Computed values

| Crystal | Case | Theory | Remark | Base-10 logarithm of the equilibrium fraction of formula units that are monomeric at 100 °C |
|---|---|---|---|---|
| gaseous RhCl(PF3)2 | 10 Pa in a N2 background of 100 Pa | ωB97M-V//PBE0-D3(BJ) | not checked against measurements | -10.0 |